Crystal & Space group & Theory & Mixing enthalpy with respect to Cmcm BaSrHf2O6 and Cmcm BaSrZr2O6 [meV per atom] \\
\hline
BaSrHfZrO6 & C2/c & MACE-MPA-0+D3(BJ) (machine-learned potential) & 1.034 \\